DFT results

According to r²SCAN+rVV10, Hf5Sn2Se12 (space group C2/m) has a ΔEf of -1.29 eV atom⁻¹.
At the r²SCAN+rVV10 level, CoSrOSe (space group No. 160) shows a ΔEf of -1.75 eV atom⁻¹.
According to r²SCAN+rVV10, CuPb2TeO6 (space group No. 87) has a ΔEf of -1.17 eV atom⁻¹.
According to r²SCAN, TlCa2LuO5 (space group Cmc21) has a ΔEf of -2.70 eV atom⁻¹.
According to r²SCAN, Ta2NbN3 (space group P-62m) has a ΔEf of -1.36 eV atom⁻¹.
According to r²SCAN, CaMn2Ni3 (space group P6/mmm) has a ΔEf of -0.14 eV atom⁻¹.
At the r²SCANh level, TiSrLi2O4 (space group No. 82) shows a ΔEf of -2.78 eV atom⁻¹.
According to r²SCAN, ZnBaSb (space group No. 129) has a ΔEf of -0.70 eV atom⁻¹.
According to r²SCAN, Bi3O4Cl (space group C2/c) has a ΔEf of -1.35 eV atom⁻¹.
At the r²SCAN+U level, LiCoS2O8 (space group No. 81) shows a ΔEf of -1.57 eV atom⁻¹.
According to GGA-PBE, Pt4Cu3CaO12 (space group No. 204) has a ΔEf of -0.73 eV atom⁻¹.
According to GGA-PBE, FeK2IO6 (space group No. 225) has a ΔEf of -0.95 eV atom⁻¹.
At the r²SCAN+rVV10 level, URb2Br6 (space group No. 12) shows a ΔEf of -1.85 eV atom⁻¹.
According to HSE, CuAgO2 (space group No. 12) has a ΔEf of -0.27 eV atom⁻¹.
According to GGA-PBE, ZrGeO4 (space group I41/a) has a ΔEf of -2.51 eV atom⁻¹.
At the r²SCAN+rVV10 level, Bi2Au3NaRb2 (space group No. 11) shows a ΔEf of -0.37 eV atom⁻¹.
According to r²SCAN, Bi2PbS4 (space group No. 166) has a ΔEf of -0.47 eV atom⁻¹.
According to r²SCAN+U, AlCoO3 (space group No. 148) has a ΔEf of -2.26 eV atom⁻¹.
According to r²SCAN, BaLaMgTaO6 (space group P21/m) has a ΔEf of -3.39 eV atom⁻¹.
At the r²SCAN+rVV10 level, CrBe2ZnN4 (space group No. 82) shows a ΔEf of -0.67 eV atom⁻¹.
According to HSE, NaKTe (space group No. 62) has a ΔEf of -1.13 eV atom⁻¹.
At the r²SCAN level, V2TlO5 (space group No. 9) shows a ΔEf of -2.28 eV atom⁻¹.
At the r²SCAN+U level, NiAgCs2F6 (space group No. 12) shows a ΔEf of -2.34 eV atom⁻¹.
According to r²SCAN, InBiBa2Se5 (space group No. 36) has a ΔEf of -1.45 eV atom⁻¹.